compound; symmetry; case; method; remark; result; experiment
InGaO3 II(10-10) slab; -; 8.6 Å thin film; PBE+D3(BJ); doubtful: it includes the strain energy of another functional's geometry; specific surface energy 1.20 J/m2; -
intermetallic Ru2PtCoAl2(110) slab; #99; 6.2 Å thin film; DFT (PBE); -; magnetic moment 0.46 Bohr magnetons per atom; -
Zr3CN; #148; -; PET-OMat-S (machine-learned potential); -; single-crystal elastic constant C44 97.10 GPa; -
α-quartz SiO2; P3121; neutral O vacancy, 27-atom cell, Si-rich; revPBE+D3(BJ); doubtful: it includes the strain energy of another functional's geometry; defect formation energy 1.34 eV; -
strontium palladium arsenide SrPd2As2; #129; (100) face, 9.0 Å thin film; WC; -; work function φ 3.80 eV; -
Mg2SO; #123; -; MACE-MPA-0 (machine-learned potential); -; ΔH_f -1.69 eV per atom; -
chalcopyrite CuAlS2(110) slab; #122; 9.4 Å thin film; DFT (PBEsol); -; conduction band minimum below the vacuum level 4.12 eV; -
Cd5HgS5Se; #157; -; PET-OMat-S (machine-learned potential); -; "arithmetic mean of the Voigt and Reuss shear moduli 16.44 GPa; isotropic Young's modulus in the Voigt–Reuss–Hill (VRH) scheme 44.50 GPa; single-crystal elastic constant C11 73.57 GPa; single-crystal elastic constant C12 42.51 GPa; single-crystal elastic constant C13 35.13 GPa; single-crystal elastic constant C33 83.32 GPa"; -
MoCrAl; I4mm; (110) surface, 11.0 Å film; PW91; doubtful; electronic density of states near the Fermi level (within about 0.2 eV) 0.865 states/eV per atom; -
S; P3221; -; DFT (PBE); -; "computed largest gap near E_F 2.421 eV; computed HOMO-LUMO energy gap ΔE_HL 2.421 eV"; S (Fddd): band gap = 2.5 eV
ordered Cs0.2K0.8; #12; -; DFT-LDA; -; average volume per atom 70.0 Å³ per atom; -
intermetallic AuIn4(110) slab; #68; 5.6 Å thin film; WC; doubtful; electronic density of states near the Fermi level (within about 0.2 eV) 0.554 states/eV per atom; -